[HSE06] triclinic C9H13ClN2O2 (P-1): calculated band gap = 2.64 eV